DFT results

According to HSE06, YbBeO₂ [P2₁/c, #14] has a computed bandgap energy of 1.77 eV.

According to HSE06, tetragonal CaTiO₃ [I4/mcm, #140] has a computed bandgap energy of 3.84 eV. As measured, CaTiO3 (Pnma) has a band gap of 3.6 eV (approximate).

At the an optimally tuned hybrid with spin-orbit coupling level, Hg₃Te₂I₂ [R32, #155] shows a computed bandgap energy of 2.60 eV. When Hg3Te2I2 (C2/c) is measured, the band gap is 1.93 eV.

At the r2SCAN level, CoGaN₂ [I4̄2d, #122] shows a computed bandgap energy of 0.00 eV.